{"formula": "tetragonal AgSe5Sn4", "sg": "#87", "case": "(110) face, 13.0 Å thick", "xc": "PBEsol", "surface energy γ [J m-2]": 0.35}
{"formula": "TiSi", "sg": "Cmmm", "case": "(100) surface, 9.0 Å film", "xc": "r2SCAN+rVV10", "remark": "doubtful: it includes the strain energy of another functional's geometry", "surface energy γ [J m-2]": 1.86}
{"formula": "MnSb2", "sg": "Pa-3", "case": "(001) surface, 12.9 Å film", "xc": "PBEsol", "D(E) averaged from about 0.2 eV below to about 0.2 eV above EF [states/eV per atom]": 0.715, "spin polarization ratio near the Fermi energy [%]": -25.08, "max. atomic spin moment ms [μB]": 2.734}
{"formula": "monoclinic MnSb4Se7", "sg": "#12", "xc": "optB88-vdW", "remark": "not the ground state", "max. atomic spin moment ms [μB]": 4.397}
{"formula": "CaRhSi", "sg": "P4/nmm", "case": "(100) surface, 10.2 Å film", "xc": "rev-vdW-DF2", "remark": "doubtful: it includes the strain energy of another functional's geometry", "surface energy γ [J m-2]": 1.38}
{"formula": "tetragonal Co3Ge4La2Ru", "sg": "#115", "case": "neutral V_Ge (next to 2 Co and 2 Ru), supercell of 30 atoms", "xc": "optPBE-vdW", "D(E) averaged from about 0.4 eV below to about 0.4 eV above EF [states/eV per atom]": 0.768, "spin polarization ratio near the Fermi energy [%]": 7.21, "max. atomic spin moment ms [μB]": 0.524}
{"formula": "monoclinic Hf2S5SeTi", "sg": "#8", "xc": "SCAN+rVV10", "remark": "doubtful", "me* [m_e]": 0.67}
{"formula": "monoclinic FeGa2Y8", "sg": "#12", "case": "(110) face, 14.3 Å thick", "xc": "PBEsol", "theoretical electronic band gap [eV]": 0.00}
{"formula": "orthorhombic Au3Ba2In9Sr", "sg": "#42", "xc": "r2SCAN", "average nearest-neighbor distance around Sr (CN = 16) [Å]": 3.726}
{"formula": "La6AlSb2", "sg": "P-62m", "case": "(10-10) surface, 14.7 Å film", "xc": "r2SCAN+D3(BJ)", "work function Φ [eV]": 2.78}
{"formula": "Mg5Pd6Sn", "sg": "P2/m", "case": "Li substituting for Pd (next to 7 Mg, 6 Pd and 1 Sn), 1 in 12", "xc": "optB86b-vdW", "remark": "doubtful: it includes the strain energy of another functional's geometry", "substitution energy [eV]": 0.90}
{"formula": "monoclinic Fe3Li4NbO12", "sg": "#3", "case": "neutral V_Fe (site 2 of 3), supercell of 40 atoms", "xc": "HSE06", "remark": "not the ground state", "theoretical E_LUMO − E_HOMO [eV]": 0.435, "total spin magnetic moment of the cell [μB]": 20, "max. atomic spin moment ms [μB]": 2.566}
{"formula": "trigonal AgF6RbSi", "sg": "#149", "case": "neutral Si_i, 27-atom simulation cell, with respect to the elemental phases", "xc": "HSE06", "remark": "doubtful: it includes the strain energy of another functional's geometry", "defect formation energy [eV]": 4.13}
{"formula": "HfPtSi2", "sg": "Pmn21", "case": "(010) surface, 5.7 Å film", "xc": "PBEsol", "surface energy γ [J m-2]": 1.75}
{"formula": "monoclinic Ag4Ca3Mg7", "sg": "#12", "case": "neutral V_Mg (site 3 of 4), supercell of 42 atoms", "xc": "r2SCAN+SOC", "D(E) averaged from about 0.4 eV below to about 0.4 eV above EF [states/eV per atom]": 0.491}
{"formula": "paramontroseite VO2", "sg": "Pnma", "case": "Pt substituting for V, 1 in 8", "xc": "HISS", "total spin magnetic moment of the cell [μB]": 7, "max. atomic spin moment ms [μB]": 0.882}